Crystal  Case  Functional  Remark  Result
Ti(OMe)4 adsorbed on bare α-Al2O3(0001)  non-dissociative adsorption, θ = 0.73 nm⁻²  r²SCAN+rVV10  -  surface distortion energy 1.55 eV; deformation energy of the adsorbate 3.45 eV; E_int between the deformed adsorbate and surface -10.47 eV; nonlocal correlation contribution to the adsorption energy (dispersion) -0.71 eV
H₂Se adsorbed on the (0001) face of β-Si₃N₄ carrying 6.0 × 10¹⁴ cm⁻² NH₂ and 6.0 × 10¹⁴ cm⁻² NH  non-dissociative adsorption, θ = 0.67 nm⁻²  r²SCAN+rVV10  at best metastable, as a reacted form is lower in r2SCAN+rVV10  surface distortion energy 0.02 eV; deformation energy of the adsorbate 0.00 eV; E_int between the deformed adsorbate and surface -0.34 eV; nonlocal correlation contribution to the adsorption energy (dispersion) -0.14 eV; ΔZPE of adsorption 0.05 eV; highest harmonic vibrational frequency of the adsorbate 2394 cm^-1
HNMe2 adsorbed on Si(111), with one Cl on each top Si atom  coverage 0.87 per nm², intact  r²SCAN+rVV10  -  surface distortion energy 0.00 eV; deformation energy of the adsorbate 0.00 eV; E_int between the deformed adsorbate and surface -0.26 eV; nonlocal correlation contribution to the adsorption energy (dispersion) -0.16 eV
InMe3 adsorbed on Ru(0001), with a full layer of H in fcc hollows  non-dissociative adsorption, θ = 0.99 nm⁻²  r²SCAN+rVV10  -  surface distortion energy 0.01 eV; deformation energy of the adsorbate 0.08 eV; E_int between the deformed adsorbate and surface -0.82 eV; nonlocal correlation contribution to the adsorption energy (dispersion) -0.49 eV
HfCp(NMe2)3 adsorbed on α-cristobalite SiO2(101) with 4.9 single silanols per nm²  coverage 0.61 per nm², intact  r²SCAN+rVV10  -  surface distortion energy 0.41 eV; deformation energy of the adsorbate 0.17 eV; E_int between the deformed adsorbate and surface -1.72 eV; nonlocal correlation contribution to the adsorption energy (dispersion) -0.51 eV
tBuOH adsorbed on hydroxylated monoclinic HfO2(-111), with 2.3 terminal OH and 2.3 bridging OH per nm²  non-dissociative adsorption, θ = 0.76 nm⁻²  r²SCAN+rVV10  -  surface distortion energy 0.33 eV; deformation energy of the adsorbate 0.07 eV; E_int between the deformed adsorbate and surface -1.87 eV; nonlocal correlation contribution to the adsorption energy (dispersion) -0.40 eV
GaN(0001) with OH on three of every four top Ga atoms and H₂O on the fourth, with adsorbed PH₃  non-dissociative adsorption, θ = 0.95 nm⁻²  r²SCAN+rVV10  the slab has an unscreened polarization field; the surface is metastable, as it has a lower form  surface distortion energy 0.04 eV; deformation energy of the adsorbate 0.01 eV; E_int between the deformed adsorbate and surface -0.34 eV; nonlocal correlation contribution to the adsorption energy (dispersion) -0.13 eV; ΔZPE of adsorption 0.05 eV; highest harmonic vibrational frequency of the adsorbate 2435 cm^-1
hexafluoroacetylacetone (enol) adsorbed on Ge(100)-(2×1), with one Cl on each dimer atom  non-dissociative adsorption, θ = 0.78 nm⁻²  r²SCAN+rVV10  -  surface distortion energy 0.00 eV; deformation energy of the adsorbate 0.00 eV; E_int between the deformed adsorbate and surface -0.41 eV; nonlocal correlation contribution to the adsorption energy (dispersion) -0.30 eV
HNMe2 adsorbed on bare θ-TaN(0001), ending in Ta  non-dissociative adsorption, θ = 1.12 nm⁻²  r²SCAN+rVV10  the surface is metastable, as it has a lower form  surface distortion energy 0.14 eV; deformation energy of the adsorbate 0.04 eV; E_int between the deformed adsorbate and surface -1.72 eV; nonlocal correlation contribution to the adsorption energy (dispersion) -0.35 eV
adsorbed SiH₄ on bare Au(111)  non-dissociative adsorption, θ = 0.86 nm⁻²  r²SCAN+rVV10  the real surface's reconstruction is left out  surface distortion energy 0.00 eV; deformation energy of the adsorbate 0.00 eV; E_int between the deformed adsorbate and surface -0.33 eV; nonlocal correlation contribution to the adsorption energy (dispersion) -0.21 eV; ΔZPE of adsorption 0.01 eV; highest harmonic vibrational frequency of the adsorbate 2214 cm^-1
tBuNH2 adsorbed on Ir(111), with a quarter layer of O in fcc hollows (2×2)  non-dissociative adsorption, θ = 0.98 nm⁻²  r²SCAN+rVV10  -  surface distortion energy 0.16 eV; deformation energy of the adsorbate 0.12 eV; E_int between the deformed adsorbate and surface -2.18 eV; nonlocal correlation contribution to the adsorption energy (dispersion) -0.54 eV
MoO₂Cl₂ over a complete fcc-hollow H adlayer on Co(0001)  non-dissociative adsorption, θ = 1.19 nm⁻²  r²SCAN+rVV10  -  surface distortion energy 0.00 eV; deformation energy of the adsorbate 0.00 eV; E_int between the deformed adsorbate and surface -0.45 eV; nonlocal correlation contribution to the adsorption energy (dispersion) -0.34 eV; ΔZPE of adsorption 0.01 eV; highest harmonic vibrational frequency of the adsorbate 1027 cm^-1
AlEt3 adsorbed on a free monolayer of WSe2  non-dissociative adsorption, θ = 0.66 nm⁻²  r²SCAN+rVV10  -  surface distortion energy 0.00 eV; deformation energy of the adsorbate 0.06 eV; E_int between the deformed adsorbate and surface -0.81 eV; nonlocal correlation contribution to the adsorption energy (dispersion) -0.52 eV
TiCl₄ on pristine TiN(111) with an outermost Ti layer  non-dissociative adsorption, θ = 1.08 nm⁻²  r²SCAN+rVV10  partly dissociated, with a bond stretched by over 18%; may include a change of the slab's magnetic state; the slab's magnetism is unchecked; the slab's magnetism is probably much exaggerated; at best metastable, as a reacted form is lower in r2SCAN+rVV10  surface distortion energy 0.16 eV; deformation energy of the adsorbate 5.48 eV; E_int between the deformed adsorbate and surface -11.28 eV; nonlocal correlation contribution to the adsorption energy (dispersion) -0.73 eV; ΔZPE of adsorption 0.00 eV; highest harmonic vibrational frequency of the adsorbate 323 cm^-1
B₂H₆/(2×1)-O/W(110) with half a monolayer of threefold-site O  non-dissociative adsorption, θ = 0.88 nm⁻²  r²SCAN+rVV10  at best metastable, as a reacted form is lower in r2SCAN+rVV10  surface distortion energy 0.06 eV; deformation energy of the adsorbate 0.05 eV; E_int between the deformed adsorbate and surface -0.51 eV; nonlocal correlation contribution to the adsorption energy (dispersion) -0.27 eV
Ti(NMe2)4 adsorbed on hydroxylated hexagonal La2O3(0001), with 10.0 OH per nm²  coverage 0.83 per nm², intact  r²SCAN+rVV10  one of several forms of this termination; the surface is metastable, as it has a lower form  surface distortion energy 0.42 eV; deformation energy of the adsorbate 0.98 eV; E_int between the deformed adsorbate and surface -2.64 eV; nonlocal correlation contribution to the adsorption energy (dispersion) -0.82 eV